ZrNbNiSi3 (Amm2, no. 38) / LDA / formation energy: -0.56 eV/atom
Hf2TiRu3Fe3Sn3 (Imm2) / r²SCAN / formation energy: -0.33 eV/atom
TaVNbRu (Imma, no. 74) / PBEsol / formation energy: -0.20 eV/atom
Ti3Ge (Pm-3m, no. 221) / LDA (remark: doubtful: it includes the strain energy of another functional's geometry) / formation energy: -0.45 eV/atom
Fe3CoS4 (I-42m) / GAM (remark: doubtful: it includes the strain energy of another functional's geometry) / formation energy: -0.05 eV/atom
Ga4PAsSb2 (R3m) / MS-PBEl (remark: doubtful: it includes the strain energy of another functional's geometry) / formation energy: -0.20 eV/atom
NbNi2In (Fm-3m, no. 225) / AM05 (remark: doubtful: it includes the strain energy of another functional's geometry) / formation energy: -0.21 eV/atom
YbCd2Sb2 (P-3m1, no. 164) / MACE-MPA-0 (machine-learned potential) / formation energy: -0.48 eV/atom
Ba2Cu2HfSe3S2 (C2/m, no. 12) / r²SCAN / formation energy: -1.57 eV/atom
MoWB (Cmcm) / r²SCAN / formation energy: -0.31 eV/atom
PdSiGe (Pmn21, no. 31) / PET-OMat-S (machine-learned potential) / formation energy: -0.23 eV/atom
La2SeO5 (Aem2, no. 39) / r2SCAN+D3(BJ) / formation energy: -2.78 eV/atom